Simulation summary

When the (100) surface of LiAlSi [F-43m] (ending in half a plane of LiAl over Si) is calculated with r2SCAN, the E_vac − EF is 3.59 eV.
When the (001) surface of V4WMo3 [Pmmm] (ending in VMo over VMo and VW and, on the other side, ending in VMo over VW) is calculated with r2SCAN, the avg. surface energy γs is 2.88 J/m^2 and the average isotropic surface stress (positive = tensile) is 4.0 N/m.
We ran r2SCAN on Brᵢ migration in zinc-blende GaSb (q = -1) (remark: In r2SCAN, at the highest saddle, a mostly filled level lies 0.26 eV above the host's conduction edge, so with that method's gap the defect may not hold this charge there; not checked against measurements) and found that its migration barrier in all three dimensions is 0.86 eV.
We ran r2SCAN on the (100) monoclinic Ge₄O₉Sn surface [C2] (outermost layer O, subsurface Ge (out of GeO), O (out of GeO) and O, from the bulk band edges) and found that its electron affinity is 3.81 eV.
When O on the P site (O_P) in monoclinic AsBe₂Ge₂P₃ [C2] (Wyckoff site 2b, x = 0, y = 0.78, z = 0.5) is calculated with r²SCAN with HSE06 band edges, the unpaired-electron count n_unp at a net charge of +1 is 0.00, the unpaired-electron count n_unp at a net charge of 0 is 1 and the unpaired-electron count n_unp at a net charge of -1 is 0.00.
We ran r2SCAN on the (011) surface of K(H2SO4)(HSO4) [P21/c] (ending in 2 O over H) and found that its surface energy σ is 0.18 J/m^2.
When a P vacancy (V_P) in tetragonal AsCa₄OP [I4mm] is calculated with DD-RSH-CAM (remark: further charges may be stable), the (3+/2+) CTL above the VBM is 0.37 eV, the (3+/2+) CTL below the CBM is 1.96 eV, the (2+/1+) CTL above the VBM is 1.13 eV, the (2+/1+) CTL below the CBM is 1.21 eV, the (1+/0) CTL above the VBM is 2.34 eV and the (1+/0) CTL below the CBM is 0.00 eV.
We ran r²SCAN+rVV10 with HSE06 band edges on S vacancy in Ge4SeS3 [P-1] (site 2i at 0.3 0.81 0.85, in the growth that favours it most) (remark: further charges may be stable) and found that its defect formation energy at the valence band maximum (q = +2) is 0.97 eV, its defect formation energy at the valence band maximum (q = +1) is 1.47 eV, its defect formation energy at the valence band maximum (q = 0) is 1.79 eV, its defect formation energy at the valence band maximum (q = -1) is 2.68 eV and its defect formation energy at the valence band maximum (q = -2) is 3.47 eV.
We ran r²SCAN with HSE06 band edges on Cr on the Zn site (Cr_Zn) in monoclinic O₄WZn (remark: further charges may be stable) and found that its ZPL position for electron capture by a center of charge +2 is 3.13 eV, its reorganisation energy λ for electron capture by a centre of charge +2 is 0.84 eV, its avg. phonon energy (e⁻ capture at q = +2) is 76 meV, its lower bound on the HR factor for electron capture at charge +2 is 11.1, its classical barrier for electron capture by multiphonon emission at a center of charge +2 is 1.56 eV and its PL band maximum ħω_max for radiative capture of a CBM electron in charge state +2 is 2.29 eV.
When F on the O site (F_O) in rhombohedral Lu₃O₆Sc [R3̄] (on the 18f position with (x, y, z) = (0.03, 0.21, 0.4)) is calculated with r²SCAN with HSE06 band edges, the photoluminescence linewidth at 300 K for recombination of a valence-band hole with the defect in charge state 0 is 0.67 eV.
We ran r2SCAN on a dilute Ti impurity in orthorhombic CPV₃ [Cmcm] (remark: it replaces V; with a chemical potential of -0.32 eV for the replaced atom) and found that its solution energy E_sol (elemental solute reference) is -0.89 eV.
When La on the Ca site (La_Ca) in rhombohedral B₂CaO₆Si [R3̄] is calculated with HSE06, the (2-/3-) CTL above the VBM is 7.44 eV and the (2-/3-) CTL below the CBM is 0.41 eV.